interstitial C at the Σ11 (113)[1-10] symmetric tilt grain boundary in fluorite CoSi2, with 1.07 solute atoms per square nanometre by DFT-PBEsol (remark: not checked against measurements) -> most-stable-site segregation energy, bulk CoSi2 same-site reference, negative when bound -0.69 eV